First-principles data

In4Ca2S5O3 (Cm, #8) was studied in r2SCAN+D3(BJ)-ATM (remark: doubtful: it includes the strain energy of another functional's geometry), where its enthalpy of mixing ΔH_mix from the Fd-3m end members CaIn2O4 and CaIn2S4 equals 55.95 meV atom⁻¹.